## lanthanum palladium germanide (LaPdGe2) (space group #71)
r2SCAN results
average interband contribution to Im(ε) in the 800–2500 nm range: 29

## Cu-Au-In compound CuAu8In2 (space group #12)
r2SCAN results
average interband contribution to Im(ε) in the 800–2500 nm range: 36

## ZrPt2Zn (space group Pmmn)
r2SCAN results
average interband contribution to Im(ε) in the 800–2500 nm range: 27

## Ti6SiAs2 (space group P-62m)
r2SCAN results
average interband contribution to Im(ε) in the 800–2500 nm range: 43

## Sc2Pd6B (space group R-3m)
r2SCAN results
average interband contribution to Im(ε) in the 800–2500 nm range: 24

## LaNiRuSi2 (space group I-4m2)
r2SCAN results
average interband contribution to Im(ε) in the 800–2500 nm range: 26

## Ti-Co-Rh-Ir compound TiCoRhIr (space group #47)
r2SCAN results
average interband contribution to Im(ε) in the 800–2500 nm range: 44

## Ag2 As2 Se5 (space group #12)
r2SCAN+rVV10 results
average interband contribution to Im(ε) in the 800–2500 nm range: 11

## Sr-Pt compound SrPt (space group #63)
r2SCAN results
average interband contribution to Im(ε) in the 800–2500 nm range: 20

## hafnium zirconium indium carbide (HfZrInC) (space group #160)
r2SCAN results
average interband contribution to Im(ε) in the 800–2500 nm range: 24

## cubic Laves phase YbRh2
r2SCAN results
average interband contribution to Im(ε) in the 800–2500 nm range: 54

## V-Os compound V8Os (space group #139)
r2SCAN results
average interband contribution to Im(ε) in the 800–2500 nm range: 27

## Al2 Hf3 In1 Ni1 Rh2 (space group #38)
r2SCAN results
average interband contribution to Im(ε) in the 800–2500 nm range: 26

## Ca2Sc2Sn2O (space group I4/mmm)
r2SCAN results
average interband contribution to Im(ε) in the 800–2500 nm range: 14

## Rh-Ir-Pt compound RhIr2Pt (space group #25)
r2SCAN results
average interband contribution to Im(ε) in the 800–2500 nm range: 108

## Sc5Zn4Ga (space group P4/mmm)
r2SCAN results
average interband contribution to Im(ε) in the 800–2500 nm range: 13

## Ca3Ga2Al3 (space group P63/mmc)
r2SCAN results
average interband contribution to Im(ε) in the 800–2500 nm range: 33

## calcium rhodium carbide (Ca3RhC4) (space group #12)
r2SCAN results
average interband contribution to Im(ε) in the 800–2500 nm range: 4.6

## Nb2PdSi2 (space group C2/m)
r2SCAN results
average interband contribution to Im(ε) in the 800–2500 nm range: 39

## barium magnesium germanide (BaMg2Ge) (space group #129)
r2SCAN results
average interband contribution to Im(ε) in the 800–2500 nm range: 14

## palladium telluride (Pd5Te) (space group #65)
r2SCAN results
average interband contribution to Im(ε) in the 800–2500 nm range: 53

## titanium niobium phosphide (TiNbP) (space group #62)
r2SCAN results
average interband contribution to Im(ε) in the 800–2500 nm range: 37

## Ba-Au-Al compound Ba2AuAl7 (space group #115)
r2SCAN results
average interband contribution to Im(ε) in the 800–2500 nm range: 29

## barium silver gold oxide (Ba4AgAuO) (space group #63)
r2SCAN results
average interband contribution to Im(ε) in the 800–2500 nm range: 21